Computed values

According to DFT (PBEsol), D022 NbPd3 in I4/mmm has a formation energy of -0.5 eV per atom.

At the DFT (LDA) level, BAl3As2P2 in Pm (remark: doubtful: it includes the strain energy of another functional's geometry) shows a formation energy of -0.3 eV per atom.